Relaxed structures from a DFT study of the gas-phase protolysis AlH2F + H2 → AlH3 + HF

They can include metastable forms and fragments. Learned potentials proposed many of the starting structures.

The products' complex (1 Al, 1 F and 4 H atoms, singlet), relaxed in ωB97X-D3(BJ):
6
pbc="F F F"
Al -0.639 0.029 -0.253
F 1.46 -0.183 0.01
H -0.661 1.231 -1.287
H -1.002 -1.444 -0.715
H -0.689 0.37 1.315
H 1.531 -0.003 0.93
